DFT results

According to DD-PBE0 on HSE06 geometries, Br on the O site in bixbyite In2O3 (charge +2, spin 1/2, about C1 symmetry, nucleus: In with 6 O at 2.13 to 2.28 Å, 2.28 Å from the atom with the most spin) has a quadrupole coupling eQVzz/h of ¹¹⁵In of 178 MHz and a net spin on the atom (in its Voronoi cell) of -0.005 electrons.